Calculated properties

rev-vdW-DF2 gives a 6-layer stack of WS2 in AbA BcB CaC AbA CaC AbA stacking (sites lettered from the bottom, anions in capitals) (remark: not checked against measurements) a lattice parameter fixed to that of the isolated monolayer of 3.170 Å, an electrostatic potential offset between vacuum plateaus (top minus bottom) of -183.1 mV and a 2D sheet polarization normal to the plane (positive toward the top) of -1.621 pC/m. rev-vdW-DF2 gives a 6L MoS$_{2}$ stack with AbA BcB CaC BcB CaC AbA stacking (stacking order: bottom → top, anions: uppercase) (remark: not checked against measurements) a lattice parameter fixed to that of the isolated monolayer of 3.163 Å, an electrostatic potential offset between vacuum plateaus (top minus bottom) of -189.9 mV and a 2D sheet polarization normal to the plane (positive toward the top) of -1.681 pC/m. rev-vdW-DF2 predicts that a bilayer of α-In2Se3-type In2S3 (fourfold side up) on α-In2Se3-type In2S3 (fourfold side down) sliding from AbBcA BaCcB to AbBcA CbAaC stacking (at -2% biaxial strain, sites lettered from the bottom, anions in capitals) (remark: not checked against measurements; a layer's own planes slip at some shifts, so it may keep its form only by symmetry) has a lattice constant (fixed at the monolayer value under this strain) of 3.813 Å, a change in the potential step ΔV = V(vacuum above) − V(vacuum below) of -26.4 mV, a half the magnitude of the change in 2D out-of-plane polarization on switching of 0.117 pC/m and a maximum interlayer shear stress of 366 MPa. optB86b-vdW gives a SnSSe (S-Sn-Se from the bottom) on ZrSe$_{2}$ bilayer sliding from AbC AcB to AbC BaC stacking (atomic planes listed from the bottom, A/B/C for anions, layers strained to share one in-plane unit cell) (remark: not checked against measurements) a lattice parameter a of 3.757 Å.